TiN(111), with a full layer of O in the places of the next N, and H on one O in three, carrying the product of O-H* + Ru(EtCp)2 → O-Ru(EtCp)* + EtCpH, H2 adsorbed, 0.93 nm² cell; r2SCAN+rVV10 (remark: not checked against measurements; the precursor's own reaction is doubtful; the reference surface relaxed to a lower form); molecular adsorption energy, E(surface + molecule) − E(surface) − E(molecule) -0.10 eV
amorphous HfO2 with 6.7 OH per nm², reaction Si2H6 → SiH3* + SiH3*, 1.19 nm² cell, gas at 10 Pa; transition-state theory on optB88-vdW//r2SCAN+rVV10 (remark: r2SCAN+rVV10 missed its lab check on sticking probabilities; one patch of a glass that a learned potential made; other bonds change too; the product can fall back, so it assumes a further step that takes 1 s; with estimated vibrations); log10(net TOF / s⁻¹) at 150 °C, without competing reactions -7.5; log10(net TOF / s⁻¹) at 250 °C, without competing reactions -8.7; log10(net TOF / s⁻¹) at 350 °C, without competing reactions -9.4; log10(net TOF / s⁻¹) at 450 °C, without competing reactions -10.0
pristine W(110), tris(cyclopentadienyl)lanthanum adsorbed on a full inhibitor layer of (dimethylamino)trimethylsilane (bound by SiMe3(NMe2) → SiC5H14N* + ½ H2; 2.0 per nm²), less one molecule per cell,, supercell area of 1.48 nm²; transition-state theory on optB88-vdW//r2SCAN+rVV10 (remark: not checked against measurements; with estimated vibrations); kB T² d ln k_des/dT for molecular desorption at 250 °C 2.39 eV; log10 k_des (k_des in s⁻¹) for desorption of the intact molecule at 150 °C -8.9; log10 k_des (k_des in s⁻¹) for desorption of the intact molecule at 250 °C -3.4; log10 k_des (k_des in s⁻¹) for desorption of the intact molecule at 350 °C 0.3
OH-terminated amorphous SiO₂ (4.1 OH nm⁻²), reaction O-H* + Ru(EtCp)2 → O-Ru(EtCp)* + EtCpH (Ru(EtCp)2 = bis(ethylcyclopentadienyl)ruthenium) at a full inhibitor layer of (3-aminopropyl)triethoxysilane (bound by APTES + H* → SiC7H18NO2* + C2H6O; 1.4 per nm²), less one molecule per cell,, 10 Pa gas pressure, 1.45 nm² cell; transition-state theory on optB88-vdW//r2SCAN+rVV10 (remark: not checked against measurements; one patch of a glass that a learned potential made; the slab has a lower form; with estimated vibrations); log10(net TOF / s⁻¹) at 150 °C, without competing reactions -16.4; log10(net TOF / s⁻¹) at 250 °C, without competing reactions -11.9